Computed values

compound  system  method  remark  H2(g)-referenced formation energy [eV]  adsorption energy penalty vs. the clean surface (positive = weaker binding) [eV]
H atom adsorbed on Ru(0001) at a F precoverage of 11.8 nm⁻²  surface cell area 1.02 nm²  rev-vdW-DF2  this method missed its lab check on clean surfaces  -0.08  0.54